{"formula": "Nb₃Se₂", "sg": "I4/mmm, tetragonal", "xc": "the RPA on the volume (on r2SCAN's orbitals)", "volume by the RPA [Å³ per atom]": 19.30}
{"formula": "TaNb₅C₄", "sg": "C2/m, monoclinic", "xc": "the RPA on the volume (on r2SCAN's orbitals)", "volume by the RPA [Å³ per atom]": 12.92}